Cr2CaS4 (space group P2/m), up-up-down spin configuration; HSE; net magnetic moment: 0.29 μB per atom
NaMoTl2F6 (space group Fm-3m); LDA; largest spin moment on one atom: 1.638 μB
BiCsS2 (space group R3m), lattice fixed to that of CsBiSe2; LDA; bulk modulus: 26 GPa
SnBa2Te3 (space group C2/c), -0.75% isotropic strain within the (001) plane; GGA-PBEsol; volume: 38.7 Å³ per atom
AlAg4La5 (space group P4/mmm); r²SCAN; formation energy: -0.30 eV per atom
Hf3TaCu4 (space group P4/mmm); MACE-MPA-0 (machine-learned potential); volume: 16.3 Å³ per atom
Mg3Ti5 (space group Cmmm); HSE; density of states within about 0.2 eV of the Fermi level: 0.923 states/eV per atom
Co3ScZr2 (space group Immm); MACE-MPA-0 (machine-learned potential); shear modulus (Hill average): 44.35 GPa; Young's modulus (Hill average): 119.4 GPa; Poisson's ratio (Hill average): 0.346; longitudinal speed of sound in a polycrystal: 5.197 km/s; transverse speed of sound in a polycrystal: 2.521 km/s; elastic Debye temperature: 334.5 K
PdCo7 (space group P-6m2), (10-10) in-plane biaxial strain of +1%, no out-of-plane cell relaxation; MACE-MPA-0 (machine-learned potential); energy relative to the unstrained cell: 3.113 meV/atom; mean in-plane stress, positive in tension: 4.211 GPa
TlScS2 (space group R-3m); MACE-MPA-0 (machine-learned potential); bulk modulus: 46 GPa
rocksaline WMgN2, +1% isotropic strain within the (0001) plane; r²SCAN; volume: 9.9 Å³ per atom
SnGaPt2Mg4 (space group P-6m2), ε_[1-100] = +0.5%, uniaxial; r²SCAN; mean transverse strain: -0.168 %
In2O2ClBr (space group Pmm2); rev-vdW-DF2; mean electron effective mass: 0.28 electron masses
ZnLaCsF6 (space group P312); r²SCAN (remark: doubtful); hole mass (harmonic mean over directions): 8.424 m_e
Pb2Mg3S4Se (space group R3m); SevenNet-0 (machine-learned potential); volume: 28.1 Å³ per atom
D019 Co3Mo; r²SCAN; density of states within about 0.2 eV of the Fermi level: 0.683 states/eV per atom; spin polarisation near the Fermi level: 21.23 %; largest spin moment on one atom: 0.648 μB
Bi2MgK2Rb2 (space group R-3m); SCAN (remark: doubtful: it includes the strain energy of another functional's geometry); formation energy: -0.41 eV per atom
PdIr3Ce2Si4 (space group P-4m2); GGA-PBEsol (remark: doubtful: the average over energy may be far from the value at the Fermi level itself, and can even change the other way); density of states within about 0.2 eV of the Fermi level: 1.047 states/eV per atom
In8Co (space group P-62m); PET-OMat-S (machine-learned potential); lowest optical phonon at the zone centre (negative if imaginary): 41.37 cm⁻¹
LiLa2RuO6 (space group P21/c), -2.4% biaxial strain in the (001) plane; HSE; computed band gap: 2.19 eV
Zr3HfO8 (space group I-42m); TPSS; volume: 11.3 Å³ per atom
NpCl3 (space group P6_3/m), ε_[0001] = +1.5%, uniaxial; MS0; net magnetic moment: 1.00 μB per atom
MoNb2O6 (space group P-31m), P-31m ordering, 33% unlike pairs; r²SCAN; volume: 11.3 Å³ per atom
Fe5Pt3 (space group I4/mmm), on the lattice of Fe5Co3; BLYP; density of states within about 0.2 eV of the Fermi level: 1.392 states/eV per atom; spin polarisation near the Fermi level: -44.99 %; largest spin moment on one atom: 2.439 μB